DFT results

diamond-cubic Ge, substitutional Pt dopant, spin state with total moment 1 μB for defect charge -1 and 0 μB for defect charge -2 by HISS (remark: the spin is unsure; the carrier changes its orbital on the way; such barriers missed their lab check, and real ones can be far lower) => classical capture barrier from the configuration-coordinate curves (electron capture at charge -1) 0.02 eV, Marcus capture barrier (electron capture at charge -1) 0.01 eV, Marcus capture barrier (hole capture at charge -2) 0.84 eV
decomposition of surface-bound CH₃CH₂OH to surface-bound CH₃CHOH and H on Mo(110) with 10.7 coadsorbed F atoms per nm², simulation cell of 1.12 nm² in the surface plane by harmonic transition-state theory on RPBE//rev-vdW-DF2 (remark: the layer rearranges into a higher form than its reference, and a lower one may exist; the layer has a lower arrangement that the search missed; the barrier may be too high, as the path starts above the reactants' lowest state) => log10 of the backward rate constant in s⁻¹ (300 °C, per site at unit coverages) 4.0
gaseous GaHI⁻, singlet, anion of: hydridoiodogallium by ωB97X-D3(BJ) => harmonic wavenumber (mode 1 of 3 in ascending order) 154 cm-1, harmonic wavenumber (mode 2 of 3 in ascending order) 553 cm-1, harmonic wavenumber (mode 3 of 3 in ascending order) 1419 cm-1
tetragonal BaTiO₃ in No. 99, B at an interstitial site by r2SCAN (remark: the perfect host is probably unstable at 0 K) => Bader charge of the B atom (defect charge +3) 2.36 e